Formula  Symmetry  System  Functional  Remark  Result
amorphous Ga-Zn-O with Ga:Zn = 1:2  -  Ga atom (bonded to 4 O; 2.80 Å from the defect) at an O vacancy holding one H (charge -1; as H on metal; the missing O was bonded to 1 Ga and 2 Zn; nearest metals Zn at 1.3 Å, Zn at 2.0 Å, Ga at 2.7 Å, Ga at 3.2 Å and Ga at 3.4 Å)  r2SCAN  such values missed their lab check; a learned potential made the glass; metals trap two of the electrons, and in HSE06 such forms are almost never as stable as charge +1  ⁷¹Ga QCC (C_Q) 18.1 MHz; quadrupolar asymmetry parameter η$_{Q}$ 0.55
the aqueous oxidation of the Si-H bond of Si(GeH3)3-H (a cluster model of SiGe) by H2O2  -  3 further explicit waters, etchant at 1 mol/L, an alternative to the lowest path found, one-step oxidation  ωB97M-V/C-PCM//B3LYP-D4  this method missed its lab check  Gibbs free energy barrier at 25 °C (largest rise from the reactants or any preceding minimum) 159.9 kJ mol⁻¹
gaseous TaO(OMe)  -  name: methoxooxotantalum  G0W0@ωB97X-D3(BJ)//ωB97X-D3(BJ)  not checked against measurements; spin-contaminated  binding energy of occupied level 1 counted down from the HOMO, degenerate levels counted once 7.4 eV; binding energy of occupied level 2 counted down from the HOMO, degenerate levels counted once 11.8 eV; binding energy of occupied level 3 counted down from the HOMO, degenerate levels counted once 12.1 eV; binding energy of occupied level 4 counted down from the HOMO, degenerate levels counted once 12.3 eV; binding energy of occupied level 5 counted down from the HOMO, degenerate levels counted once 12.7 eV; binding energy of occupied level 6 counted down from the HOMO, degenerate levels counted once 16.3 eV
HfB$_{2}$  No. 191  chlorine trapped by the boron vacancy, chlorine uptake from gaseous Cl$_{2}$ at a site bordered by 1 B, counting the cost of creating the vacancy by moving one B to its elemental phase  RPBE on rescaled r2SCAN geometries  not checked against measurements  heat of solution without zero-point correction 9.04 eV; dissolution energy with r2SCAN zero-point correction 9.09 eV
polar orthorhombic (Pca21) HfO2 with S on 6.25% of the anion sites  -  stress-free, Hf32O60S4 cell  r2SCAN  not checked against measurements  mean optical dielectric constant 5.12
Li-V codoped zincblende AlN with 12.5% and 12.5% of the cations replaced, respectively  -  no applied stress, one SQS realization with cell contents Al$_{36}$Li$_{6}$V$_{6}$N$_{48}$  HSE06 on r2SCAN+rVV10 geometries  not checked against measurements; a structure wasn't relaxed in its final electronic state; a structure has almost no gap, so the k-mesh may be too coarse; sensitive to the k-mesh or electronic state  energy difference from the wurtzite phase, E − E$_{wurtzite}$ -3.5 meV per formula unit
a free-standing (101) film of 6 cation layers cut from tetragonal (P42/nmc) Hf0.5Zr0.5O2  -  indexed on a 3.6 × 3.6 × 5.2 Å cell, Hf and Zr in alternate planes, with 2 H2O taken up on each face, doped with 1 Sr for Hf and 1 O vacancy per 45 Å² cell, dopants in the middle layers  one-shot HSE06 on r2SCAN+rVV10 orbitals and geometries  not checked against measurements; sensitive to the arrangement of H; the k-mesh can miss a band edge  I$_{P}$ at the higher-vacuum-level face (pre-doping) 7.70 eV; ionisation energy at the face with the lower vacuum level before doping 7.48 eV; EA of the face with the higher vacuum level before doping 1.94 eV; EA of the face with the lower vacuum level before doping 1.71 eV; theoretical electronic band gap (counting any surface states) 5.8 eV
a shorted capacitor of polar (Pca21) Hf0.5Zr0.5O2 (001) between Mo(110) electrodes  -  8 cation planes thick, ordered alloy, bcc Mo strained to fit the film, abrupt single-domain model, polarization counted from cubic fluorite, with 1/2 O added for each outermost cation at its top interface, at the bottom electrode  PBEsol with a finer k-mesh on r2SCAN+rVV10 geometries  the same calculation in r2SCAN+rVV10 missed its lab check; includes any change in the interface's bonding  switching-induced shift of the electron injection barrier (P away from minus toward the electrode) 0.06 eV
Zr-doped Σ13 (510)[001] symmetric tilt grain boundary in fcc Cu  -  Γ = 1/0.98 atoms/nm²  RPBE  only its sign in r2SCAN was checked against measurements  Rice-Wang change in work of separation per solute atom, solute at its most stable site on either fracture surface (negative if embrittling) 1.30 eV
InP  -  Si$_\text{In}$–H$_\text{i}$ center, charge +1, spin 1/2, about C3v symmetry, nucleus: Si with 1 H at 1.75 Å and 3 P at 2.27 Å, part of the defect, 3.33 Å from the atom with the most spin  r2SCAN on HSE06 geometries  this charge is never the stable one; the isotropic part lacks core polarization  Si-29 contact hyperfine constant -404 MHz; ²⁹Si dipolar hyperfine coupling T (A∥ = a$_{iso}$ + 2T) -43.6 MHz
non-crystalline In$_{2}$O$_{3}$  -  O atom (neighbours In at 2.09 Å (which has 6 O), In at 2.09 Å (6 O), In at 2.11 Å (5 O); 3.87 Å from the defect) at an O vacancy holding one H (charge -1; as H on metal; the missing O was bonded to 3 In; nearest metals In at 1.7 Å, In at 1.9 Å, In at 2.2 Å, In at 3.3 Å and In at 3.7 Å)  LAK on r2SCAN geometries  such values missed their lab check; a learned potential made the glass; the structure isn't a minimum in HSE06; it may ionize in a larger cell; metals trap two of the electrons, and in HSE06 such forms are almost never as stable as charge +1; the sign means little, as η is near 1  ¹⁷O quadrupole coupling C_Q (eQV_zz/h) -1.44 MHz; quadrupolar asymmetry parameter η$_{Q}$ 0.94
bare cubic TaN(100), distorted  -  C atom (bonded to 3 H and Si; one of 3 alike) of intact adsorbed SiHMe3, coverage 0.65 per nm²  PBEsol ΔSCF on r2SCAN+rVV10 geometries  not checked against measurements; the thin slab distorts; the surface is metastable, as it has a lower form; the slab is probably too thin, so it may be 0.4 eV off; at best metastable, as a reacted form is lower; the hole is probably overscreened in this small cell  core-level C 1s binding-energy shift (relative to C bonded to 3 H and Si in gaseous SiHMe3, after adding the adsorbate-free surface's work function) -1.15 eV
(0001) face of beta-Si$_{3}$N$_{4}$ carrying 6.0 NH$_{2}$ sites and 6.0 NH sites per nm²  -  band of the N-H stretch of weakly hydrogen-bonded NH2 bonded to Hf and Si (the lower in wavenumber of 2 such; one mode per cell) at the reacting site after the step N-H* + HfBr4 → N-HfBr3* + HBr, A$_{cell}$ = 1.5 nm²  rev-vdW-DF2  the product may have lower forms  average bond length for the stretching mode 1.036 angstrom
In interstitial in a-Ti$_{37}$Al$_{27}$C$_{36}$  -  geometry-optimized from the largest cavities, site average  PBEsol on r2SCAN geometries  not checked against measurements; a learned potential made the glass; an estimate, as the glass settled further at some sites  solution energy with bulk indium as the reference state 1.11 eV
single Ti atom adsorbed on Mo(211)  -  -  transition-state theory on PBEsol with r2SCAN+rVV10's prefactor  the same calculation in r2SCAN+rVV10 missed its lab check on barriers  hopping rate per path in the second easiest direction at 25 °C 1.1e-25 s⁻¹; hopping rate per path in the second easiest direction at 100 °C 4.1e-18 s⁻¹; hopping rate per path in the second easiest direction at 250 °C 1.8e-09 s⁻¹; hopping rate per path in the second easiest direction at 400 °C 0.00011 s⁻¹
wurtzite AlN  P63mc  C on N's site next to Ti on Al's site, charge +1, spin 1/2, about C3v symmetry, nucleus: N with 1 Ti at 1.92 Å and 3 Al at 1.92 to 1.93 Å, 3.15 Å from the atom with the most spin, mean of 3 alike  r2SCAN on HSE06 geometries  -  ¹⁴N nuclear quadrupole coupling constant -0.42 MHz; Voronoi spin population of the atom -0.005 electrons